First-principles data

## am-Al$_{2}$O$_{3}$ with 7.2 F per nm² of surface, ligand transfer F* + Hacac → acac* + HF, which hands acac to a top Al atom (originally bonded to 2 O and 2 F), 1.11 nm² cell
r2SCAN+rVV10 results
remark: one patch of a glass that a learned potential made; the surface is metastable, as it has a lower form
TS Bader partial charge on the reacting Al atom: 2.62 e
TS Bader partial charge on the reacting F atom: -0.80 e
TS Bader partial charge on the reacting H atom: 0.69 e
TS Bader partial charge on the reacting O atom: -1.31 e